First-principles data

Within GGA-PBEsol, the [011]-oriented step edge on the aluminum-terminated (100) face of RuAl [Pm3̄m, cubic] (unreconstructed, one layer high, from the vicinal (3 -1 1) surface with terraces 6.3 Å wide, second lowest-energy edge termination in PBEsol at midway chemical potentials, whose least coordinated atom is Al with 4 neighbours, with 1 more Al atom per period than the crystal and its terraces would have, mean over the Ru atoms with 13 neighbours within 3.09 Å) is found to have an outward displacement from the bulk site (normal to the vicinal surface) of 0.04 Å, a mean change in its bond lengths from the bulk of -0.3 % and a centre of its occupied d states (relative to the Fermi level) of -2.29 eV.
The ledge along [011] on the (100)-oriented surface of Rh [Fm3̄m, cubic] (unreconstructed monatomic step, vicinal (5 1̄ 1) surface, terrace width 6.7 Å, Rh atom with coordination number 10 (cutoff 3.20 Å)) was studied in GGA-PBEsol, where its outward displacement from the bulk site (normal to the vicinal surface) equals 0.05 Å, its mean change in its bond lengths from the bulk equals -0.4 % and its centre of its occupied d states (relative to the Fermi level) equals -2.73 eV.
Within GGA-PBEsol, the step along [1-10] on the (110) surface of NiAl [Pm-3m] (unreconstructed, one layer high, from the vicinal (3 3 -1) surface with terraces 8.6 Å wide, second lowest-energy edge termination in PBEsol at midway chemical potentials, whose least coordinated atom is Ni with 7 neighbours, with 0.5 fewer Al atoms per period than the crystal and its terraces would have, for the Ni atom with 13 neighbours within 2.98 Å) is found to have an outward displacement from the bulk site (normal to the vicinal surface) of 0.08 Å, a mean change in its bond lengths from the bulk of 0.2 % and a centre of its occupied d states (relative to the Fermi level) of -2.06 eV.
The ledge along [11̄0] on the (110)-oriented surface of MoSi₂ (C11b structure, unreconstructed, one layer high, from the vicinal (1 1 -1) surface with terraces 7.8 Å wide, second lowest-energy edge termination in PBEsol at midway chemical potentials, whose least coordinated atom is Si with 5 neighbours, stoichiometric, mean over the Si atoms with 9 neighbours within 3.13 Å) was studied in GGA-PBEsol, where its outward displacement from the bulk site (normal to the vicinal surface) equals 0.08 Å and its mean change in its bond lengths from the bulk equals 0.8 %.
The open ledge with line direction [112̄] on the (111)-oriented surface of CoSi₂ (fluorite structure, unreconstructed, terrace ending in a whole Si-Co-Si layer, one layer high, from the vicinal (132) surface with terraces 7.5 Å wide, second lowest-energy edge termination in PBEsol at midway chemical potentials, whose least coordinated atom is Si with 5 neighbours, stoichiometric, for the Si atom with 6 neighbours within 2.76 Å) was studied in GGA-PBEsol, where its outward displacement from the bulk site (normal to the vicinal surface) equals -0.17 Å and its mean change in its bond lengths from the bulk equals -2.9 %.
Within GGA-PBEsol, the open ledge with line direction [112̄] on the (111)-oriented surface of NiSi₂ (fluorite structure, unreconstructed, terrace ending in a whole Si-Ni-Si layer, one layer high, from the vicinal (021) surface with terraces 3.8 Å wide, third lowest-energy edge termination in PBEsol at midway chemical potentials, whose least coordinated atom is Si with 4 neighbours, stoichiometric, for the Ni atom with 7 neighbours within 2.80 Å) is found to have an outward displacement from the bulk site (normal to the vicinal surface) of -0.06 Å, a mean change in its bond lengths from the bulk of -0.3 % and a centre of its occupied d states (relative to the Fermi level) of -3.09 eV.
Within r²SCAN, the (111) surface of Al3Sc [Pm-3m] (L12 structure, 16.5 Å slab, relaxed in the 1×1 cell, cut between atomic planes 2.36 Å apart, with Al and Sc outermost on both sides, for the Al atom 2.44 Å below the outermost atom) is found to have an outward displacement from the bulk site of 0.03 Å, a lateral displacement from the bulk site of 0.03 Å, a Bader charge of -0.47 e and a shortest Al-Sc distance of 2.838 Å.
Within GGA-PBEsol, the ledge along [11̄1] on the (110)-oriented surface of Mo [Im3̄m, cubic] (unreconstructed monatomic step, vicinal (5 4 1̄) surface, terrace width 11.5 Å, Mo atom with coordination number 8 (cutoff 3.25 Å)) is found to have an outward displacement from the bulk site (normal to the vicinal surface) of -0.19 Å, a mean change in its bond lengths from the bulk of -2.9 % and a centre of its occupied d states (relative to the Fermi level) of -2.19 eV.